First-principles data

r²SCAN predicts that Ca₂Ir₃GaGe₄ in P4̄m2, No. 115 has an interband ε2 (0.5 eV) of 80, an interband ε2 (0.75 eV) of 45, an interband ε2 (1 eV) of 37, an interband ε2 (1.25 eV) of 27, an interband ε2 (1.5 eV) of 21 and an interband ε2 (2 eV) of 11.